crystal	symmetry	method	result	observed
AgO₆VW	P3̄1c, no. 163	HSE06	electronic dielectric constant 6.89; n 2.62; birefringence Δn 0.437; below-gap reflectance 0.201; αe 17.2 Å³ per formula unit	-
ZnRh2Te4	Fd-3m	HSE06	electronic dielectric constant 14.9; n 3.86; birefringence Δn 0.000; below-gap reflectance 0.346; αe 34.2 Å³ per formula unit	-
cubic B₇BrCr₃O₁₃ boracite	-	HSE06	electronic dielectric constant 3.37; n 1.83; birefringence Δn 0.000; below-gap reflectance 0.087; αe 23.6 Å³ per formula unit	-
MgO₄SnZn	Imma, no. 74	HSE06	electronic dielectric constant 3.48; n 1.86; birefringence Δn 0.072; below-gap reflectance 0.091; αe 8.66 Å³ per formula unit	-
YCu3O2(SeO3)2Cl	Pmmn	r²SCAN and HSE06	electronic dielectric constant 3.72; n 1.93; birefringence Δn 0.073; below-gap reflectance 0.100; αe 23.6 Å³ per formula unit; highest LO frequency of the IR-active modes 825 1/cm	-
ZnAl2S4	I-42m	HSE06	electronic dielectric constant 4.64; n 2.15; birefringence Δn 0.006; below-gap reflectance 0.134; αe 19.0 Å³ per formula unit	-
N₃Sr₂Ta	Cmc2₁, no. 36	r2SCAN	electronic dielectric constant 4.88; ε0 − ε∞ 5.74; n 2.21; birefringence Δn 0.018; below-gap reflectance 0.142; αe 15.2 Å³ per formula unit	-
AsO₆Sr₃	Cmc2₁, no. 36	r²SCAN and HSE06	electronic dielectric constant 4.79; ε0 − ε∞ 5.48; n 2.19; birefringence Δn 1.305; below-gap reflectance 0.139; αe 22.2 Å³ per formula unit	-
O₉P₃Ru	P1̄, no. 2	HSE06	electronic dielectric constant 2.66; n 1.63; birefringence Δn 0.110; below-gap reflectance 0.057; αe 15.5 Å³ per formula unit	-
BaCa₂Ge₃O₉	P1̄, no. 2	HSE06	electronic dielectric constant 3.02; n 1.74; birefringence Δn 0.030; below-gap reflectance 0.073; αe 20.6 Å³ per formula unit	-
Mg3AsN	P4/mbm	r2SCAN	electronic dielectric constant 8.57; ε0 − ε∞ 20.7; n 2.93; birefringence Δn 0.011; below-gap reflectance 0.241; αe 12.7 Å³ per formula unit	-
AsLaSSr	R3m, no. 160	r²SCAN and r²SCAN+rVV10	electronic dielectric constant 7.63; ε0 − ε∞ 11.6; n 2.76; birefringence Δn 0.239; below-gap reflectance 0.219; αe 18.9 Å³ per formula unit	-
LiBeBO3	P-1	HSE06	electronic dielectric constant 2.58; n 1.61; birefringence Δn 0.083; below-gap reflectance 0.054; αe 4.16 Å³ per formula unit	-
S₅Sr₂ZnZr	Cmc2₁, no. 36	HSE06	electronic dielectric constant 5.68; n 2.38; birefringence Δn 0.204; below-gap reflectance 0.167; αe 30.0 Å³ per formula unit	-
cubic antiperovskite Ca₃OSi	-	HSE06	electronic dielectric constant 12.6; n 3.55; birefringence Δn 0.000; below-gap reflectance 0.314; αe 19.6 Å³ per formula unit	-
MoO₄Sr	Cmcm, no. 63	HSE06	electronic dielectric constant 2.98; n 1.73; birefringence Δn 0.074; below-gap reflectance 0.071; αe 9.44 Å³ per formula unit	MoO4Sr (I41/a): refractive index = 1.91 (at 589 nm)
AlCrF₆In	C2, no. 5	r²SCAN+U and HSE06	electronic dielectric constant 2.36; ε0 − ε∞ 8.39; n 1.54; birefringence Δn 0.012; below-gap reflectance 0.045; αe 10.8 Å³ per formula unit	-
BaO	P6₃/mmc, no. 194	HSE06	electronic dielectric constant 3.76; n 1.94; birefringence Δn 0.017; below-gap reflectance 0.102; αe 4.81 Å³ per formula unit	BaO (Fm-3m): electronic permittivity = 4 (298 K), refractive index = 1.98 (at 589.3 nm, 293 K)
B₂BaCaO₅	P2₁/c, no. 14	HSE06	electronic dielectric constant 2.73; n 1.65; birefringence Δn 0.074; below-gap reflectance 0.061; αe 10.8 Å³ per formula unit	-
O₈S₂Te	C2/m, no. 12	HSE06	electronic dielectric constant 3.34; n 1.83; birefringence Δn 0.517; below-gap reflectance 0.086; αe 15.3 Å³ per formula unit	-
F₃OV	P2₁/c, no. 14	r²SCAN and r²SCAN+rVV10	electronic dielectric constant 2.62; ε0 − ε∞ 2.18; n 1.62; birefringence Δn 0.048; below-gap reflectance 0.056; αe 5.29 Å³ per formula unit	-
Bi₂OS₂	P4/nmm, no. 129	r²SCAN and r²SCAN+rVV10	electronic dielectric constant 13.6; ε0 − ε∞ 121; n 3.68; birefringence Δn 1.096; below-gap reflectance 0.328; αe 20.9 Å³ per formula unit	-
Mg2Si5N8	Cc	r2SCAN	electronic dielectric constant 3.90; ε0 − ε∞ 5.54; n 1.98; birefringence Δn 0.039; below-gap reflectance 0.107; αe 19.8 Å³ per formula unit	-
CaMgVO4F	C2/c	HSE06	electronic dielectric constant 3.06; n 1.75; birefringence Δn 0.052; below-gap reflectance 0.074; αe 9.60 Å³ per formula unit	-
O₄WZr	I4₁/amd, no. 141	r²SCAN+U and HSE06	electronic dielectric constant 5.42; ε0 − ε∞ 17.4; n 2.33; birefringence Δn 0.017; below-gap reflectance 0.159; αe 9.03 Å³ per formula unit	-
Eu5Ru2O12	C2/m	PBEsol+U	electronic dielectric constant 7.38; n 2.72; birefringence Δn 1.194; below-gap reflectance 0.213; αe 42.0 Å³ per formula unit; highest LO frequency of the IR-active modes 702 1/cm	-
In2TiO5	Pnma	HSE06	electronic dielectric constant 4.60; n 2.14; birefringence Δn 0.117; below-gap reflectance 0.132; αe 12.4 Å³ per formula unit	-
GeO₂₄P₆Ta₃	R3, no. 146	PBEsol+U	electronic dielectric constant 3.47; ε0 − ε∞ 6.74; n 1.86; birefringence Δn 0.062; below-gap reflectance 0.091; αe 50.6 Å³ per formula unit	-
Ge₃O₈Si	P3₂21, no. 154	HSE06	electronic dielectric constant 2.69; n 1.64; birefringence Δn 0.021; below-gap reflectance 0.059; αe 13.7 Å³ per formula unit	-
MgO₆Ru₂	P321, no. 150	HSE06	electronic dielectric constant 12.3; n 3.51; birefringence Δn 0.382; below-gap reflectance 0.310; αe 17.2 Å³ per formula unit	-
Ag₂F₄MoO₂	C2/m, no. 12	HSE06	electronic dielectric constant 3.75; n 1.94; birefringence Δn 0.502; below-gap reflectance 0.102; αe 13.5 Å³ per formula unit	-
ZnMnRuO6	P42nm	HSE06	electronic dielectric constant 12.6; n 3.55; birefringence Δn 0.313; below-gap reflectance 0.314; αe 17.3 Å³ per formula unit	-